Compound  Space group  Case  experimental value  Theory  Result
lithium yttrium ruthenium oxide LiY2RuO6  C2/m, No. 12  -  -  r²SCAN  highest spin magnetic moment among all atomic sites 2.067 μB
PtPdTe3Se  P3m1, No. 156  -  -  LDA  electronic DOS in a window of about ±0.2 eV centered on the Fermi energy 0.471 states/eV per atom
ordered MgSe0.8Te0.2  R3m, No. 160  -  -  r²SCAN  hole effective mass m_h* harmonically averaged over directions 0.532 m_e
La3Au2Pb4 intermetallic  C2/m, No. 12  -  -  r²SCAN  Debye temperature from elastic constants 167.0 K
MnCu3Fe6Al6 intermetallic  C2, No. 5  -  -  GGA-PBEsol  lattice constant a 4.927 Å; b 16.21 Å; c-axis length 4.927 Å; theoretical density 6.672 g cm⁻³; mean NN distance 2.414 Å; lattice parameter β (conventional cell) 110.0 degrees
Sn2Sb2Te3S2  Cm, No. 8  -  -  r²SCAN  enthalpy of formation -0.18 eV per atom
strontium mercury germanide SrHg4Ge3  P4/mmm, No. 123  -  -  r²SCAN+D3(BJ)  enthalpy of formation -0.10 eV per atom
ordered In0.5Ga0.5Bi  C2/m, No. 12  +1.6% biaxial strain in the (001) plane  -  GGA-PBEsol  electronic DOS in a window of about ±0.2 eV centered on the Fermi energy 0.488 states/eV per atom; energy relative to the unstrained structure 2.822 meV/atom; average in-plane stress (tensile positive) 0.965 GPa
C2H3N  Cmc21  at 3 GPa  -  LDA  m_e* 1.03 m_e
C11b niobium disilicide  I4/mmm, No. 139  -  NbSi2 (hexagonal, P6222): formation enthalpy = -0.4771 eV/atom (298 K)  r²SCAN+rVV10  enthalpy of formation -0.45 eV per atom
Ga3Al2P4As  R3m  -  -  r²SCAN  theoretical density 3.685 g cm⁻³; mean NN distance 2.371 Å; lattice constant a 3.891 Å; c-axis length 47.64 Å; average distance from the As site to its 4 nearest neighbors 2.420 Å
PdPtSi2  P4mm  +1% uniaxial strain along [100]  -  AM05  cell volume per atom 14.1 Å³/atom